Computed values

A 2D slab of CoSb2O3Br2 (space group No. 2) (2 monolayers) was studied in HISS (remark: not the ground state), where its magnetic moment equals 0.38 μB/atom.
Within r²SCAN+rVV10, the (110) Co2ZnAl3 surface (space group No. 123) (6.1 Å thin film) is found to have a magnetic moment of 0.33 μB/atom.
Pd2PtNi5 (space group No. 65) was studied in DFT (r2SCAN), where its magnetic moment equals 0.63 μB/atom.
Within hybrid DFT (HSE06), FePd2Pt2 (space group No. 8) is found to have a magnetic moment of 1.01 μB/atom.
A 2D slab of ZrVTe4 (space group No. 10) (2 monolayers) was studied in rVV10, where its magnetic moment equals 0.23 μB/atom.
Within DFT (r2SCAN), TiPtAg (space group No. 10) is found to have a magnetic moment of 0.37 μB/atom.
The (101) surface of Ti5Co4Al (space group P4/mmm) (8.5 Å film) was studied in DFT (PBEsol), where its magnetic moment equals 0.28 μB/atom.
Within hybrid DFT (HSE06), the (11-20) MnPdS2 surface (space group No. 166) (7.8 Å thin film) (remark: doubtful: the cells may be in different spin or electronic states, so their differences needn't come from the stated change) is found to have a magnetic moment of 0.85 μB/atom.
Within DFT (PBEsol), a (10-10) surface slab of Au5Ag (film thickness ca. 9 Å, Miller–Bravais indices {11-20} in the hexagonal parent, Ni substitution at the outermost Au positions) (remark: doubtful) is found to have a magnetic moment of 0.22 μB/atom.
AuFeF6 (space group No. 2) was studied in LDA+U, where its magnetic moment equals 0.62 μB/atom.
the (110) CsCl-type NpAs surface (9.7 Å thin film) was studied in MS-PBEl, where its magnetic moment equals 2.03 μB/atom.
Within r²SCAN+rVV10, the (11-20) ZnMoF6 surface (space group No. 148) (10.4 Å thin film) is found to have a magnetic moment of 0.25 μB/atom.
Within DFT (PBEsol), the (11-20) RbNiBr3 surface (space group No. 194) (7.2 Å thin film) (remark: not the ground state) is found to have a magnetic moment of 0.40 μB/atom.
Within DFT (PBEsol), HoIn3 (space group No. 221) is found to have a magnetic moment of 0.90 μB/atom.
BaAgVTe3 (space group No. 11) was studied in WC, where its magnetic moment equals 0.34 μB/atom.
Within LDA (VWN), the (111) UAl3 surface (space group No. 221) (4.9 Å thin film) (remark: not the ground state) is found to have a magnetic moment of 0.64 μB/atom.